First-principles data

N₂H₄ adsorbed on the Ru(10-15) surface with 1.8 preadsorbed Cp ligands per nm² (periodic surface cell of 1.69 square nanometres) was studied in optB88-vdW//rev-vdW-DF2 (remark: the same calculation in rev-vdW-DF2 missed its lab check on clean surfaces; the clean surface's cell may differ in width), where its adsorption energy penalty vs. the clean surface (positive = weaker binding) equals 0.34 eV.